According to r²SCAN, Cl diffusion along the Σ13 (320)[001] symmetric tilt grain boundary in fcc Cu (remark: this method missed its lab check) has a ΔE_seg (reference: most stable solute site in bulk Cu, negative = segregation favored) of -1.28 eV.